compound & symmetry & system & functional & result \\
\hline
NiCrY$_2$Si$_4$ (011) & Pmmn, no. 59 & - & r2SCAN meta-GGA & work function Φ 3.4 eV \\
Ga$_2$Co$_3$La & P6/mmm, no. 191 & double counting: fixed, bands: r2scan, kelvin: 600 & r²SCAN+DMFT at 600 K with a fixed double counting & minimum of the magnetic-ion character at the VBM and at the CBM (DMFT, 0 if gapless or if the gap is set by a wide band) 0.00 % \\
Co$_4$H & Pm$\bar{3}$m, no. 221 & double counting: fixed, kelvin: 600 & PBEsol+DMFT at 600 K with a fixed double counting & minimum of the magnetic-ion character at the VBM and at the CBM (DMFT, 0 if gapless or if the gap is set by a wide band) 0.00 % \\
TcRuHf$_4$Ba$_5$KO$_{18}$ & P2/m, no. 10 & - & HSE06 hybrid DFT & mass density 7.71 g/cc; energy relative to competing phases 11 meV atom⁻¹ \\